First-principles data

Mg$_3$Cd$_3$Se$_4$Te$_2$ (P3m1, No. 156) by r2SCAN -> lattice constant a 4.384 Å, lattice constant c 21.46 Å
La$_6$PS$_5$ (C2/m, No. 12), (010) facet, 12.4 Å thick by PET-MAD-S 1.6 (machine-learned potential) -> surface energy 1.1 J/m²
Be$_{12}$Au (I4/mmm, No. 139), point defect Li$_{\mathrm{Au}}$, substituted fraction x = 1/4 by PBEsol -> density of states within about 0.4 eV of the Fermi level 0.241 states/eV per atom
Pd3NiS4 (P42/m) by PBEsol+DMFT -> largest lasting moment of a d shell in the paramagnet 0.146 μB, largest instantaneous moment of a d shell 0.995 μB
FeSO4 (Pmn21) by PBEsol (remark: not the ground state) -> largest spin moment on one atom 3.458 μB [expt.: FeSO4 (CrVO4 type, Cmcm): ordered moment 4.1 μB (for Fe)]
PdAl$_2$ (Fm$\bar{3}$m, No. 225), point defect W$_{\mathrm{Pd}}$, substituted fraction x = 1/16 by HSE06 (remark: doubtful) -> density of states within about 0.4 eV of the Fermi level 0.311 states/eV per atom
Cd$_6$SSe$_2$Te$_3$ (Pmm2, No. 25), point defect Te$_{\mathrm{Cd}}^{0}$ (site 1 of 4), periodic cell with 24 atoms by HSE12s -> computed widest gap near the Fermi level 0.334 eV, computed gap between filled and empty levels 0.000 eV, net spin moment of the cell 0.000 μB, largest spin moment on one atom 0.000 μB
SrPd$_2$In (P6$_3$/mmc, No. 194), (10$\bar{1}$0) facet, 7.9 Å thick by r2SCAN -> surface energy 1.1 J/m²